Computed values

gas-phase dissociative electron attachment e⁻ + SnMe2(vinyl) → SnMe(vinyl) + CH3⁻
functional: PBE0-D3(BJ)//ωB97X-D3(BJ)
remark: not checked against measurements
thermochemical threshold at 0 K: 1.70 eV

gas-phase ion-pair formation e⁻ + ReMe4 → ReMe3⁺ + CH3⁻ + e⁻
functional: CCSD(T)//ωB97X-D3(BJ)
remark: not checked against measurements
thermochemical threshold at 0 K: 9.14 eV

reaction HfHCl(g) + e⁻ → HfH⁻(g) + Cl(g)
functional: r2SCAN-D4//ωB97X-D3(BJ)
remark: not checked against measurements
thermochemical threshold at 0 K: 4.81 eV

gas-phase reaction e + ZrH₂F → ZrHF + H⁺ + 2e
functional: B2GP-PLYP-D3(BJ)//ωB97X-D3(BJ)
remark: not checked against measurements
thermochemical threshold at 0 K: 16.69 eV

gas-phase dissociative electron attachment e⁻ + Zr(NMe2)(OH)3 → Zr(OH)3⁻ + NMe2
functional: ωB97M-V//ωB97X-D3(BJ)
remark: not checked against measurements
thermochemical threshold at 0 K: 3.42 eV

gas-phase dissociative electron attachment e⁻ + ZnCl(OiPr) → ZnCl⁻ + OiPr
functional: ωB97M-V//ωB97X-D3(BJ)
remark: not checked against measurements
thermochemical threshold at 0 K: 1.42 eV

gas-phase dissociative ionization e⁻ + LaCp → La + Cp⁺ + 2 e⁻
functional: r2SCAN-D4//ωB97X-D3(BJ)
remark: not checked against measurements; a ground state's spin is unsure; an atom's spin-orbit lowering may be too small
thermochemical threshold at 0 K: 12.18 eV

electron-impact dissociative attachment of Ge₂H₆ gas forming GeH₂(GeH₃) and H⁻
functional: PBE0-D3(BJ)//ωB97X-D3(BJ)
remark: not checked against measurements
thermochemical threshold at 0 K: 2.77 eV

reaction GeHF(g) + e⁻ → GeH⁻(g) + F(g)
functional: r2SCAN-D4//ωB97X-D3(BJ)
remark: not checked against measurements
thermochemical threshold at 0 K: 3.93 eV

the gas-phase dissociative electron attachment e⁻ + MoI3 → MoI2 + I⁻
functional: B2GP-PLYP-D3(BJ)//ωB97X-D3(BJ)
remark: not checked against measurements
thermochemical threshold at 0 K: -0.12 eV

gas-phase DEA channel SiCl₂(OSiH₃) + e⁻ → SiCl₂ + SiH₃O⁻
functional: B2GP-PLYP-D3(BJ)//ωB97X-D3(BJ)
remark: not checked against measurements
thermochemical threshold at 0 K: 0.71 eV

electron-impact cracking of CHBrI₂ gas to CHBrI⁺ + I + 2e⁻
functional: ωB97M-V//ωB97X-D3(BJ)
thermochemical threshold at 0 K: 9.78 eV